Simulation summary

According to HSE06@PBE, Al4As2PSb (Cm) has a calculated E_gap of 1.55 eV.
According to LDA, the (010) facet of CGe2Si2Sn (Imm2) (5.8 Å thin film) has a calculated E_gap of 0.00 eV.
At the PBE level, the (100) facet of Co2NiSi6 (I4/mmm) (3.8 Å thin film) shows a calculated E_gap of 0.00 eV.
According to r2SCAN, the (100) surface of GeSi2C2Sn (I-4m2) (5.3 Å film) has a calculated E_gap of 0.00 eV.